Calculated properties

* cubic antiperovskite Ca3PN: r2SCAN calculated minimum direct band gap 1.14 eV
* Ti5CuP2 (titanium copper phosphide) [C2, no. 5]: r2SCAN volume 14.7 Å³ per atom